Computed values

Within rVV10, a nanosheet of Mo4S10Ta (space group Cm, #8) (number of layers: 1) is found to have a cleavage energy of 0.49 J/m2.
A nanosheet of 2H-MoSSe (space group P63mc, #186) (4 monolayers) was studied in LDA, where its cleavage energy equals 0.40 J/m2.
Within PET-MAD-S 1.6+D3(BJ) (machine-learned potential), a nanosheet of As2O3 (space group C2, #5) (number of layers: 1) is found to have a cleavage energy of 0.21 J/m2.
A sheet of NbFeS5 (space group P21/m) (1 layer) was studied in rVV10, where its cleavage energy equals 0.45 J/m2.
A nanosheet of F2OPt (space group Pca21, #29) (2 monolayers) was studied in SevenNet-l3i5+D3(BJ) (machine-learned potential), where its cleavage energy equals 0.15 J/m2.
Within HSE06+D3, a nanosheet of BiSe2 (space group C2/m, #12) (number of layers: 1) is found to have a cleavage energy of 0.32 J/m2.
A nanosheet of Se8Sn3Zr (space group P2/m, #10) (2 monolayers) was studied in r2SCAN+D3(BJ)-ATM, where its cleavage energy equals 0.25 J/m2.
A nanosheet of CdI2-type CaI2 (space group P-3m1, #164) (number of layers: 1) was studied in HSE06+D3, where its cleavage energy equals 0.11 J/m2.